Simulation summary

Task: estimate the r2SCAN result for Co7YZr in R-3m.
Answer: calculated energy band gap 0.00 eV

Q: What does r2SCAN give for Pd5SeTl (112) in P4/mmm?
A: The γ_surf is 0.90 J/m².

Task: estimate the r2SCAN result for interstitial fluorine in hcp Ni.
Answer: binding energy of an extra fluorine atom to the host lattice -0.74 eV, relaxation volume of one F interstitial 14.1 Å³ and net spin moment change of the simulation cell after inserting one fluorine atom 0.99 Bohr magnetons

Task: estimate the HSE06, as a correction to r2SCAN+rVV10 result for Cu2S2SiTe2Zn (100) in C2.
Answer: ionization potential from the HSE06 hybrid functional 5.03 eV and E_vac − E_C (HSE06) 3.20 eV